Computed values

At the r²SCAN-D4//ωB97X-D3(BJ) level, the gas-phase dissociative ionization e⁻ + ZrH(vinyl)3 → Zr(vinyl)3 + H⁺ + 2 e⁻ (remark: not checked against measurements) shows a thermodynamic energy threshold E_thr at 0 K of 16.49 eV.